Calculated properties

1. triclinic HfTiW2O8 (space group P1, no. 1): LAK (remark: doubtful: it includes the strain energy of another functional's geometry) energy of formation -2.67 eV per atom
2. monoclinic Ru2CSi (space group P21, no. 4): GGA-PBEsol energy of formation 0.09 eV per atom